Computed values

At the rev-vdW-DF2 level, the reaction Ru(C2H5)Cp(CO)2* → Ru(C2H5)(CO)2* + (Cp)* on Ru(10-15) precovered with 1.8 (Cp) per nm² (lateral cell area: 1.69 nm²) (remark: the barrier may be far too high, as the path may not begin at the reactant's lowest pose; DFT didn't follow the whole path) shows a Ru–C distance in the transition state, breaking bond of 2.21 Å, a magnitude of the imaginary vibrational wavenumber at the saddle point, slab kept rigid of 68 cm-1, a Q$_{ads}$^TS (Bader, net) of -1.19 e and a ΔE$_{ZPE}$‡ for the forward reaction of -0.09 eV.